Calculated properties

Cu2O (space group Pn-3m), W on Cu's site | HSE06 hybrid DFT | no-phonon line energy for hole trapping by the defect in charge state 0 1.02 eV | relaxation energy for hole capture in charge state 0 0.25 eV | mean phonon energy ħω for hole capture at q = 0 25 meV | crossing-point barrier for nonradiative multiphonon hole capture by the center in charge state 0 0.62 eV | luminescence band maximum for radiative capture of a hole by the defect with charge 0 0.78 eV | FWHM at room temperature of the luminescence from hole capture by a centre of charge 0 0.28 eV